## amorphous InGaZnO4 generated with a cooling rate of 270 K/ps, O atom (bonded to 1 In, 1 Ga and 2 Zn at 1.85 to 2.14 Å), undefected host, quenched structure no. 2
DFT (r2SCAN) results
remark: such values missed their lab check; a learned potential made the glass
quadrupole coupling C_Q of ¹⁷O: -3.65 MHz
field-gradient asymmetry η: 0.29

## SiO2/Si0.75Ge0.25(110) system with the in-plane lattice parameter fixed to that of Si, model's 32 Si atoms bonded to three Si and one Ge in the Si0.75Ge0.25 in a stack
PBEsol on HSE06 geometries results
remark: atoms' shifts narrowly missed their lab check; one small model of the interface; the frozen core made Si's shifts 12% too large in test molecules
mean initial-state Si 2p binding-energy shift (relative to the mean line inside the Si0.75Ge0.25): -0.01 eV
lowest initial-state Si 2p binding-energy shift (relative to the mean line inside the Si0.75Ge0.25): -0.35 eV
highest initial-state Si 2p binding-energy shift (relative to the mean line inside the Si0.75Ge0.25): 0.10 eV

## O(2×1)/Mo(110) with threefold-hollow adsorption at θ_O = 0.5, O atom (bonded to N, and to Mo of the surface) of intact adsorbed NO, θ = 0.89 nm⁻²
r2SCAN ΔSCF on r2SCAN+rVV10 geometries results
remark: not checked against measurements; a bond of the surface opens
core-level O 1s binding-energy shift (relative to O bonded to 2 H in gaseous H2O, after adding the adsorbate-free surface's work function): -3.88 eV
initial-state part of the O 1s shift (relative to O bonded to 2 H in gaseous H2O, after adding the adsorbate-free surface's work function): 1.96 eV
final-state (screening) part of the O 1s shift (relative to O bonded to 2 H in gaseous H2O, after adding the adsorbate-free surface's work function): -5.84 eV

## polar Pca2₁ phase of HfO2 with 12.5 cat.% Ce, σ = 0, Hf28Ce4O64 SQS (one configuration), homogeneous P reversal through Pbcm, O anions traversing the metal planes
DFT (r2SCAN) results
remark: not checked against measurements
switching barrier: 174.4 meV per formula unit
energy of the reversed state relative to the start, with the dopants left in place: -0.2 meV per formula unit
spontaneous polarization (half the charge switched along c): 72.5 μC/cm²

## a single W adatom on Ru(0001) under 3% of biaxial tension
r2SCAN+rVV10 results
remark: not checked against measurements
hopping diffusion barrier in the easiest direction: 0.600 eV

## α-quartz silica (P3221), pair made of an Al dopant on a Si site and a vacant O site (Al_Si–Va_O), charge 0, spin 1/2, about C1 symmetry, nucleus: Si with 3 O at 1.60 to 1.61 Å, with the most spin
r2SCAN on HSE06 geometries results
remark: this charge is never the stable one; the isotropic part lacks core polarization
isotropic ²⁹Si hyperfine coupling a: -726 MHz
axial ²⁹Si hyperfine coupling b (A∥ = a + 2b): -44.5 MHz

## HfZrO4 (HZO) (Pc), Pd_i diffusion, an ordered alloy, path: the lowest for long-range travel along one line, charge 0
DFT (r2SCAN) results
remark: a rival form or path lies close; not checked against measurements
lowest principal value of the saddle's elastic dipole less the ground state's orientation average (positive if it expands the crystal): -9.3 eV
middle principal value of the saddle's elastic dipole less the ground state's orientation average (positive if it expands the crystal): 7.2 eV
highest principal value of the saddle's elastic dipole less the ground state's orientation average (positive if it expands the crystal): 18.4 eV

## LaI (lanthanum monoiodide) (P63/mmc)
RPBE + Boltzmann transport with electron-phonon scattering results
remark: the same calculation in r2SCAN missed its lab check; the structure isn't fully relaxed; without dispersion, so weakly bound layers or chains may lie too far apart
phonon-limited resistivity at 295 K (along a): 28.9 μΩ cm
phonon-limited resistivity at 295 K (along c): 131 μΩ cm
phonon-limited resistivity at 295 K (from the conductivity's mean over directions): 39.0 μΩ cm
electron mean free path at 295 K, as ρλ over the phonon-limited resistivity: 7.85 nm

## zinc-blende AlP (F-43m), Sb on P's site, in the growth that favours it most, with chemical potentials relative to the elements of 0 eV for Sb and -0.95 eV for P
r2SCAN with HSE06 band edges results
remark: not converged with the cell's size; not checked against measurements
formation energy with Fermi level at valence band top (charge +1): 0.32 eV

## GeH2Br + H⁺ + 2e⁻ channel in the electron ionization of gas-phase GeH3Br
ωB97M-V//ωB97X-D3(BJ) results
remark: not checked against measurements
thermochemical threshold energy at 0 K: 16.90 eV

## H2O on fluorinated α-Al2O3(0001) with 5.1 nm⁻² terminal F and 5.1 nm⁻² bridging F, coverage 0.73 × 10¹⁴ cm⁻², molecular state
HSE06-D3//r2SCAN+rVV10 results
remark: not checked against measurements; a bond of the surface opens
adsorption energy (negative if bound): -1.34 eV

## β-Si3N4(0001) with 6.0 NH2 and 6.0 NH per nm², surface N atom (bonded to H and Si, and to Si of the adsorbate; donating an H bond to N; level with the adsorbate-free surface's top heavy atom) beside the adsorbed product of the step N-SiH2(NEt2)* + H → N-SiH2(NEtCHMe)* + H2 (earlier: SiH2(NEt2)2 binds at N-H and loses NEt2 as HNEt2), coverage 0.67 per nm²
r2SCAN ΔSCF on r2SCAN+rVV10 geometries results
remark: its lab check passed, but had no case like this; the product may have lower forms
core-level N 1s binding energy (from the vacuum level of the adsorbate-free surface, calibrated to one measured line): 401.44 eV
core-level N 1s binding-energy shift (relative to the substrate's own line): 1.02 eV
initial-state part of the N 1s shift (relative to the substrate's own line): 0.60 eV
final-state (screening) part of the N 1s shift (relative to the substrate's own line): 0.42 eV

## Si (silicon), Os interstitial (Os_i), charge 0, spin 1, about Td symmetry, nucleus: Si with 4 Si at 2.36 Å, 6.08 Å from the atom with the most spin, mean of 24 alike
hybrid DFT (HSE06) results
net spin on the atom (in its Voronoi cell): 0.004 electrons
net p spin on the atom (in its PAW sphere): 0.001 electrons

## the reaction Al(CH3)3Cl* + Cu* → Al(CH3)2Cl* + Cu(CH3)* on Al-terminated θ-CuAl2(001)
rev-vdW-DF2 results
remark: the saddle is only one stage's, and another may be higher; DFT didn't follow the whole path
Al-C distance in the transition state (breaking bond): 2.01 Å
C-Cu distance in the transition state (forming bond): 2.91 Å
magnitude of the transition state's imaginary frequency (rigid slab): 53 cm-1
net Bader charge on the adsorbate in the transition state: -1.07 e
zero-point correction to the forward barrier: -0.04 eV

## monoclinic hafnium oxide, oxygen divacancy (Va_O–Va_O), charge -3, spin 1/2, on the O site with 4 Hf at a mean 2.20 Å and the O site with 4 Hf at a mean 2.20 Å, about Ci symmetry, nucleus: Hf with 7 O at 2.06 to 2.26 Å, 3.37 Å from the atom with the most spin, mean of 2 alike
hybrid DFT (HSE06) results
net spin on the atom (in its Voronoi cell): 0.003 electrons
net d spin on the atom (in its PAW sphere): 0.002 electrons

## ZrBe5 (P6/mmm), r2SCAN-optimized geometry
LAK results
ballistic conductance per area (across the (0001) plane): 0.356 ×10¹⁵ S/m²
ballistic conductance per area (across the (10-10) plane): 0.396 ×10¹⁵ S/m²
ballistic conductance per area (across the (11-20) plane): 0.394 ×10¹⁵ S/m²
ballistic conductance per area (across the (10-11) plane): 0.386 ×10¹⁵ S/m²